Ta-Al compound Ta3Al (#63), (010) slab, 14.2 Å film / r²SCAN / E_surf: 2.7 J/m2
Mg-Hf-Zr compound Mg3Hf3Zr (#176), (0001) slab, 12.3 Å film / r²SCAN+SOC / E_surf: 1.4 J/m2
Y2IrIn (P4/mmm), (110) surface, 12.1 Å film / BEEF-vdW (remark: doubtful: it includes the strain energy of another functional's geometry) / E_surf: 1.0 J/m2
NiCu (R-3m), (10-11) surface, 6.4 Å film / LDA (remark: doubtful: it includes the strain energy of another functional's geometry) / E_surf: 2.8 J/m2
(001) tetragonal KBH4 surface, 16.3 Å film / HSE06 / E_surf: 0.1 J/m2
ScBiO4 (scandium bismuth oxide) (#13), (001) slab, 10.6 Å film / rVV10 (remark: doubtful: it includes the strain energy of another functional's geometry) / E_surf: 1.5 J/m2
Mg5LaAg4 (P4/mmm), (110) surface, 9.3 Å film / PBEsol / E_surf: 0.9 J/m2
Ca-Pd-Sn compound Ca2Pd6Sn (#164), (0001) slab, 6.0 Å film / PET-MAD-S 1.6 (machine-learned potential) / E_surf: 1.1 J/m2
PbSnTe2 (lead tin telluride) (#166), (11-20) slab, 11.2 Å film / SCAN (remark: doubtful: it includes the strain energy of another functional's geometry) / E_surf: 0.4 J/m2
Ba2PtNi (R3m), (11-20) surface, 8.6 Å film / PBEsol / E_surf: 0.7 J/m2
Hf-Co-Zn compound Hf2Co2Zn (#71), (010) slab, 10.3 Å film / HSE12 (remark: doubtful: it includes the strain energy of another functional's geometry) / E_surf: 2.1 J/m2
(11-20) Ga2Al2NP3 surface (#156), 7.3 Å film / HSE12 (remark: doubtful: it includes the strain energy of another functional's geometry) / E_surf: 0.5 J/m2
Hf2S (hafnium sulfide) (#194), (10-11) slab, 11.2 Å film / vdW-DF-cx (remark: doubtful: it includes the strain energy of another functional's geometry) / E_surf: 2.3 J/m2
Ca-Mg-La compound Ca3Mg4La (#123), (110) slab, 5.5 Å film / r²SCAN+SOC (remark: doubtful: it includes the strain energy of another functional's geometry) / E_surf: 0.6 J/m2
RbNa4I5 (C2/m), (100) surface, 13.4 Å film / LDA (remark: doubtful: it includes the strain energy of another functional's geometry) / E_surf: 0.3 J/m2
Zr2Ru3PdSi3 (zirconium ruthenium palladium silicide) (#38), (110) slab, 7.1 Å film / WC (remark: doubtful: it includes the strain energy of another functional's geometry) / E_surf: 2.3 J/m2